PET-OMat-S (machine-learned potential) predicts that Cu₃Fe₂Co (Pm) has a bulk modulus of 148 GPa.
hybrid DFT (HSE06) predicts that MgPb3S2SeTe (I4mm) has a theoretical energy band gap of 1.30 eV.